Calculations on an O atom (bonded to 1 In and 3 Zn; 3.21 Å from the defect) at interstitial H (charge -1; as a hydroxyl; nearest metals Zn at 2.7 Å, In at 2.7 Å, Zn at 2.8 Å, Zn at 3.1 Å and Zn at 3.1 Å) in amorphous oxide of In and Zn in the atomic ratio 1:2 with HSE06 on r2SCAN geometries (remark: such values missed their lab check; a learned potential made the glass; it may ionize in a larger cell; metals trap two of the electrons, and in HSE06 such forms are almost never as stable as charge +1; includes a lasting rearrangement of the glass) yield a ¹⁷O quadrupolar coupling constant C_Q of -1.65 MHz.